Formula; Space group; Theory; Bulk modulus [GPa]
YNi3Cu2; P6/mmm; SevenNet-l3i5 (machine-learned potential); 134
ordered Cd0.25Hg0.5Zn0.25S; Cm; Stillinger-Weber (force field); 67
Zn3AgCu2; P4/mmm; PET-OMAD-S (machine-learned potential); 117
La3Zn2Ga; Cmmm; DFT (PBEsol); 54
ZrRu2Sn; Fm-3m; DFT (PBEsol); 214
KRb2P; Fm-3m; r2SCAN meta-GGA; 16
LaZnPO; R-3m; PET-OMat-S (machine-learned potential); 91
CaHfIr; P4/nmm; PET-OMat-S (machine-learned potential); 68
LiSrTlCl6; P312; DFT (PBEsol); 20
TaW2Mo; Imm2; EAM (force field); 260
V3TiC4; Cmmm; DFT (PBEsol); 313
AgGa4AlSe8; P-42m; SevenNet-l3i5 (machine-learned potential); 30
LuCoZn; Imma; PET-OMat-S (machine-learned potential); 102
ZrV4Mo3; P4/mmm; PET-OMat-S (machine-learned potential); 174
Hf2SnN MAX phase; P63/mmc; SevenNet-0 (machine-learned potential); 141
La2P; I41/amd; HSE06 hybrid DFT; 44